r²SCAN with HSE06 band edges predicts that the B(i) defect in B4CaS7 in Pmn21 (in the growth that favours it most) (remark: further charges may be stable) has a defect formation energy ΔHD,q (q = +3, EF = EV) of -1.31 eV, a defect formation energy ΔHD,q (q = +2, EF = EV) of -0.54 eV, a defect formation energy ΔHD,q (q = +1, EF = EV) of 1.28 eV, a defect formation energy ΔHD,q (q = 0, EF = EV) of 3.70 eV, a defect formation energy ΔHD,q (q = -1, EF = EV) of 5.55 eV and a defect formation energy ΔHD,q (q = -2, EF = EV) of 9.10 eV.
r²SCAN with spin–orbit coupling predicts that ZrCo4Ga3 in R-3m has a magnetocrystalline anisotropy constant of 0.033 MJ/m³ and a MCA energy of 0.0053 meV per magnetic atom.
r²SCAN with spin–orbit coupling gives MgMnIr2 in P4/mmm an orbital moment per Ir atom (M ∥ a) of 0.014 μ_B.
r2SCAN meta-GGA predicts that iridium-193 Mössbauer spectra of BIrLaN in P4/nmm has a quadrupole splitting (QS) at the Ir site of 8.48 mm/s, a principal EFG component Vzz at the Ir site of 55.0 ×10²¹ V/m² and an asymmetry parameter of the electric field gradient at Ir of 0.00.
r2SCAN meta-GGA gives AuNb5Pt4 in P4/mmm a principal EFG component Vzz at the Au site of -19.6 ×10²¹ V/m², an asymmetry parameter of the electric field gradient at Au of 0.00, a modulus of the gold nuclear quadrupole coupling e²Qq/h of 260 MHz and a frequency of the uppermost Au NQR line of 130 MHz.
r²SCAN with HSE06 band edges predicts that the F(O) defect in Cd5OS4 in I-4m2 (in the growth that favours it most) (remark: further charges may be stable) has a defect formation energy ΔHD,q (q = 0, EF = EV) of 0.02 eV.
r²SCAN+rVV10 predicts that Ir(001) on Si3N4(10−10) (α-silicon nitride structure) (remark: this method failed its lab check) has an interfacial cleavage energy of 2.87 J/m^2, a W_adh (upper limit 2 × metal surface energy) of 2.87 J/m^2 and a contact angle of 101 deg.
r²SCAN with HSE06 band edges predicts that the Vac(N) defect in Ba2N3V in Cmce (site 8f at 0 0.1 0.37, in the growth that favours it most) (remark: further charges may be stable) has a defect formation enthalpy with the Fermi energy at midgap of -0.13 eV.